Simulation summary

Experiment gives CeIn3 (Pm-3m) a = 4.688 Å (powder, 293 K, measured on cooling, X-ray diffraction). At the r2SCAN+D4 level, CeIn3 (Pm-3m) shows a unit cell dimension a of 4.678 Å. According to vdW-DF3-opt2, cubic spinel zinc gallate has a formation enthalpy of -1.93 eV atom⁻¹.